DFT results

According to r²SCAN+rVV10, a surface Si atom (bonded to 3 Si, and to F of the adsorbate; 0.3 Å below the adsorbate-free surface's top heavy atom) beside reacted SiF4 (split into F3Si (on Si) and F (on Si)) on bare Si(100) in the p(2×2) buckled-dimer reconstruction (coverage 0.85 per nm²) (remark: other products may be lower) has a shortest Si–Si bond of 2.36 Å, a maximum Si–Si bond length of 2.42 Å and a surface–adsorbate Si–F bond length of 1.61 Å.